Calculated properties

the loss of one H atom from adsorbed SiH(CH3)3 to the Mo(110) surface, leaving Si(CH3)3* and H*, at a fluorine precoverage of 10.7 atoms per nm² (surface cell area 1.12 nm²) was studied in RPBE//rev-vdW-DF2 (remark: the layer has a lower arrangement that the search missed; the layer rearranges into a higher form than its reference, and a lower one may exist; the clean surface's value is doubtful; it binds differently on the clean surface), where its change in apparent activation energy relative to the clean surface, both measured from the gas phase equals -0.63 eV.
the elementary step NiCl2* → NiCl* + Cl* over Ni/Si-terminated NiSi(111) with 7.8 Ni adatoms per nm² (surface cell area 1.16 nm²) was studied in RPBE//rev-vdW-DF2 (remark: the barrier may be too high, as the path starts above the reactants' lowest state; the saddle has no imaginary mode on a rigid slab; the clean surface's value is doubtful), where its change in apparent activation energy relative to the clean surface, both measured from the gas phase equals -0.25 eV.
cleavage of SiHCl3* into SiCl3* + H* on a Mo3Si(110) slab terminated by Si and pre-covered by 3.7 N(CH3)2 per nm² (surface cell area 1.35 nm²) was studied in optB88-vdW//rev-vdW-DF2 (remark: the same calculation in rev-vdW-DF2 missed its lab check on clean surfaces' barriers; the layer rearranges into a higher form than its reference, and a lower one may exist; the search may have missed a lower arrangement of the layer; it binds differently on the clean surface; the clean surface's value is doubtful), where its change in apparent activation energy relative to the clean surface, both measured from the gas phase equals 0.60 eV.
the reaction PtCl2(CO)2* → PtCl2(CO)* + CO* on Si-terminated PtSi(011) (axes b < a < c) precovered with 2.5 H per nm² (surface cell area 1.58 nm²) was studied in optB88-vdW//rev-vdW-DF2 (remark: the same calculation in rev-vdW-DF2 missed its lab check on clean surfaces' barriers; a lower path, on which other bonds change too, may exist; the clean surface's value is doubtful), where its change in apparent activation energy relative to the clean surface, both measured from the gas phase equals 0.15 eV.
the reaction Rh(EtCp)(cod)* → Rh(cyclo[C(CHCH3)CHCHCHCH])(cod)* + H* on Rh(211) precovered with 7.9 O per nm² (1.78 nm² cell, cod: 1,5-cyclooctadiene) was studied in optB88-vdW//rev-vdW-DF2 (remark: the same calculation in rev-vdW-DF2 missed its lab check on clean surfaces' barriers; the barrier may be too high, as the path starts above the reactants' lowest state; the surface itself rearranges; the layer rearranges into a higher form than its reference, and a lower one may exist; it binds differently on the clean surface), where its change in apparent activation energy relative to the clean surface, both measured from the gas phase equals 2.27 eV.
Within optB88-vdW//rev-vdW-DF2, cleavage of SiH3N(CH3)2* into SiH2N(CH3)2* + H* on a TaSi2(10-12) slab terminated by Si and pre-covered by 7.9 CH3O per nm² (surface cell area 1.53 nm²) (remark: the same calculation in rev-vdW-DF2 missed its lab check on clean surfaces' barriers; the layer has a lower arrangement that the search missed; the surface itself rearranges; counts from the reactant's rearranged layer; the top may be too high, as its layer is in a higher form than the reactant's; the search may have missed a lower arrangement of the layer; may include a further rebuilding of the surface; it binds differently on the clean surface) is found to have a change in apparent activation energy relative to the clean surface, both measured from the gas phase of 2.33 eV.
Within optB88-vdW//rev-vdW-DF2, HCOOH* → CHOH* + O* on Ru(10-15) with 2.2 trimethylenemethane units per nm² preadsorbed (1.35 nm² cell, tmm: trimethylenemethane) (remark: the same calculation in rev-vdW-DF2 missed its lab check on clean surfaces' barriers; the layer has a lower arrangement that the search missed; counts from the reactant's rearranged layer; the search may have missed a lower arrangement of the layer) is found to have a change in apparent activation energy relative to the clean surface, both measured from the gas phase of 0.00 eV.
the reaction Cu(hfac)2* → Cu(hfac)* + hfac* on Al-terminated θ-CuAl2(001) precovered with 21.9 Cu per nm² (1.83 nm² cell, hfac: hexafluoroacetylacetonate) was studied in RPBE//rev-vdW-DF2 (remark: the surface itself rearranges; counts from the reactant's rearranged layer; the layer is metastable; only an estimate, as no saddle converged; it binds differently on the clean surface), where its change in apparent activation energy relative to the clean surface, both measured from the gas phase equals 3.22 eV.
the surface reaction IrF6(ads) + B(ads) → IrF5(ads) + BF(ads) on Ir(211) bearing 3.7 preadsorbed B per nm² (surface cell area 1.09 nm²) was studied in RPBE//rev-vdW-DF2 (remark: the barrier may be too high, as the path starts above the reactants' lowest state; the clean surface's value is doubtful; it binds differently on the clean surface), where its change in apparent activation energy relative to the clean surface, both measured from the gas phase equals -0.44 eV.
the reaction SiH3Cl* → SiH2Cl* + H* on Si-terminated tetragonal WSi2(112) precovered with 18.5 W per nm² (1.24 nm² cell) was studied in rev-vdW-DF2 (remark: this method missed its lab check on clean surfaces' barriers; the surface itself rearranges; the layer rearranges into a higher form than its reference, and a lower one may exist; the layer is metastable; only an estimate, as no saddle converged; a reactant or product has no intact minimum; the clean surface's value is doubtful; it binds differently on the clean surface), where its change in apparent activation energy relative to the clean surface, both measured from the gas phase equals -2.55 eV.
the reaction Co(CO)3(NO)* → Co(CO)2(NO)* + CO* on Si-terminated CoSi2(111) precovered with 2.7 N(CH3)2 per nm² (1.12 nm² cell) was studied in rev-vdW-DF2 (remark: this method missed its lab check on clean surfaces' barriers; DFT didn't follow the whole path; the clean surface's value is doubtful; it binds differently on the clean surface), where its change in apparent activation energy relative to the clean surface, both measured from the gas phase equals -0.28 eV.
Within RPBE//rev-vdW-DF2, the surface reaction SiH3Cl* → SiH3* + Cl* on CoSi (100), Co/Si-terminated, carrying 1.9 EtCp per nm² beforehand (surface cell area 1.56 nm²) (remark: the clean surface's value is doubtful; the clean surface's cell may differ in width) is found to have a change in apparent activation energy relative to the clean surface, both measured from the gas phase of 0.24 eV.
Within optB88-vdW//rev-vdW-DF2, the reaction Si3H8* + Cl* → SiH3SiH2SiH2* + HCl* on Si-terminated NiSi2(111) precovered with 8.7 Cl per nm² (surface cell area 1.15 nm²) (remark: the same calculation in rev-vdW-DF2 missed its lab check on clean surfaces' barriers; the barrier may be too high, as the path starts above the reactants' lowest state; the surface itself rearranges; the layer rearranges into a higher form than its reference, and a lower one may exist; only an estimate, as no saddle converged) is found to have a change in apparent activation energy relative to the clean surface, both measured from the gas phase of 2.44 eV.
the reaction SiH3CH3* → CH3* + SiH3* on Si-terminated tetragonal MoSi2(112) precovered with 3.6 (Cp) per nm² (surface cell area 1.65 nm²) was studied in RPBE//rev-vdW-DF2 (remark: the barrier may be too high, as the path starts above the reactants' lowest state; the layer rearranges into a higher form than its reference, and a lower one may exist; the search may have missed a lower arrangement of the layer; the clean surface was searched harder than the layer; the clean surface's cell may differ in width; it binds differently on the clean surface), where its change in apparent activation energy relative to the clean surface, both measured from the gas phase equals 1.73 eV.
Within r²SCAN+rVV10//rev-vdW-DF2, the reaction HF* → F* + H* on Ru/Si-terminated CsCl-type RuSi(110) precovered with 10.3 F per nm² (surface cell area 0.97 nm²) (remark: the same calculation in rev-vdW-DF2 missed its lab check on clean surfaces' barriers; the layer has a lower arrangement that the search missed; the barrier may be too high, as the path starts above the reactants' lowest state; the surface itself rearranges; counts from the reactant's rearranged layer; the top may be too high, as its layer is in a higher form than the reactant's; the search may have missed a lower arrangement of the layer; may include a further rebuilding of the surface; the layer is metastable; a lower path, on which other bonds change too, may exist; it binds differently on the clean surface) is found to have a change in apparent activation energy relative to the clean surface, both measured from the gas phase of 1.18 eV.
Al(N(CH3)2)3* → Al(N(CH3)2)2* + N(CH3)2* on the Al-terminated (100) surface of RuAl with 5.0 Cl/nm² preadsorbed (surface cell area 1.61 nm²) was studied in r²SCAN+rVV10//rev-vdW-DF2 (remark: the same calculation in rev-vdW-DF2 missed its lab check on clean surfaces' barriers; the layer rearranges into a higher form than its reference, and a lower one may exist; it binds differently on the clean surface), where its change in apparent activation energy relative to the clean surface, both measured from the gas phase equals 0.04 eV.